DFT results

* Ti3YN4 (space group Pm-3m): SCAN DOS within ~0.4 eV of E_F 0.397 states/eV per atom